Simulation summary

Task: estimate the r²SCAN+U+rVV10 result for KYCuBr6 (C2).
Answer: calculated bandgap energy 1.11 eV

Q: What does DFT-r2SCAN give for Mg2TiCo5B2 (P4/mbm)?
A: The volume-normalised absorption cross-section of a small spherical particle in water over 400–700 nm is 14 μm²/μm³ and the volume-normalised absorption cross-section of a small spherical particle in water over 700–1350 nm is 5.3 μm²/μm³.

Q: What does DFT-r2SCAN give for LaCo2B2N (I4/mmm)?
A: The shear modulus G is 90.0 GPa, the Young's modulus E is 236 GPa, the Poisson's ratio (μ) is 0.31, the mass density is 7.34 g/cm3, the hydrostatic bulk modulus is 205 GPa and the universal anisotropy index A^U is 0.45.

Q: What does DFT-r2SCAN give for Ba2LaPtO6 (Fm-3m)?
A: The λ_dip (reflectance) is 660 nm and the reflectance at the dip is 10 %.

Task: estimate the r²SCAN+rVV10 result for K5BaZrAs4 (Cc).
Answer: calculated band gap of the insulating spin channel 1.71 eV

Task: estimate the r²SCAN+U result for NH4MnF3 (Pnma).
Answer: nearest-neighbour bond length d(N–H) 1.03 Å, nearest-neighbour bond length d(H–F) 1.76 Å and nearest-neighbour bond length d(Mn–F) 2.11 Å

Q: What does r²SCAN+U give for Na3LiMn2O6 (C2/m)?
A: The Néel temperature TN is 30 K, the magnetic ordering temperature in the mean-field approximation is 64 K, the θCW is -33 K, the magnon band width is 12 meV, the spin-wave velocity vsw (maximum) is 4.0 km s⁻¹ and the spin-wave velocity along the slowest direction is 0.34 km s⁻¹.

Q: What does r²SCAN+rVV10 give for HfTaSe4 (P2/m)?
A: The 5d orbital population per Hf atom (occupied states) is 2.8, the 5d orbital population per Ta atom (occupied states) is 3.7, the 4p orbital population per Se atom (occupied states) is 4.4 and the occupied Se 4p band center relative to the Fermi level is -3.57 eV.

Task: estimate the DFT-HSE06 result for C7H6BFO2 (P-1).
Answer: calculated bandgap energy 4.99 eV

Task: estimate the DFT-r2SCAN result for AgPbPuO5 (C2/c).
Answer: formation energy from the elements -1.68 eV per atom

Task: estimate the r²SCAN+rVV10 result for KAuBr4 (P21/c).
Answer: shear modulus G 6.0 GPa, Young's modulus E 16.0 GPa, Poisson's ratio (μ) 0.33, mass density 4.92 g/cm3, hydrostatic bulk modulus 15.4 GPa and universal anisotropy index A^U 1.0
In experiments on it, the density is 4.84 g/cm³ (pycnometry).

Task: estimate the r²SCAN+rVV10 result for Ag2Ga2TeSe3 (C2).
Answer: ∂Eg/∂p 53.7 meV/GPa, calculated dE_g/d ln V -3.05 eV, calculated direct-gap volume deformation potential aV -3.05 eV and hydrostatic bulk modulus 56.7 GPa